1. ordered Ga0.125Al0.875N [#8], scandium-for-gallium substitution, ordered alloy: DFT (r2SCAN) unpaired electrons (charge +1) 1, unpaired electrons (charge 0) 0.0